TS of the silylation PtCl2(CO)2(g) + SiHCl3(g) → Pt(SiCl3)Cl(CO)2(g) + HCl(g), reaction step 1 of 2 on the singlet potential energy surface
functional: ωB97X-D3(BJ)
scissile Pt–Cl bond distance: 2.42 Å
Mayer bond order of the Pt–Cl bond broken in the reaction: 0.67
scissile H–Si bond distance: 1.63 Å
Mayer bond order of the H–Si bond broken in the reaction: 0.68
r_Pt–Si (bond formed during the reaction): 2.57 Å
Pt-Si MBO (bond formed on reaction): 0.34

association complex formed by Pt(CH3)Cl(CO)2 and Al(CH3)3 in the gas phase before they exchange ligands to yield Pt(CH3)2(CO)2 and Al(CH3)2Cl, spin multiplicity 1
functional: ωB97X-D3(BJ)
scissile Pt–Cl bond distance: 2.33 Å
Mayer bond order of the Pt–Cl bond broken in the reaction: 0.60
scissile Al–C bond distance: 1.97 Å
Mayer bond order of the Al–C bond broken in the reaction: 1.01
r_Pt–C (bond formed during the reaction): 3.48 Å
Pt-C MBO (bond formed on reaction): 0.04